DFT results

When B3 Ga2 P5 (Imm2) (uniaxially strained by -2.4% along [001]) is calculated with DFT-PBEsol, the elastic strain energy is 5.277 meV per atom and the σ_uniaxial (tensile > 0) is -4.752 GPa.
When ordered Si0.5Ge0.5 (Pnma) (uniaxially strained by +2% along [010]) is calculated with DFT-PBE, the elastic strain energy is 3.862 meV per atom and the σ_uniaxial (tensile > 0) is 2.780 GPa.
When monoclinic ZrO2 (P21/c) (uniaxially strained by -1.2% along [100]) is calculated with rigid-ion Morse (force field), the elastic strain energy is 1.381 meV per atom and the σ_uniaxial (tensile > 0) is -3.115 GPa.
When Hf2 Ni3 Si4 (Cmce) ((001) biaxial strain, ε = +3%) is calculated with DFT-r2SCAN (remark: doubtful), the elastic strain energy is 24.39 meV per atom.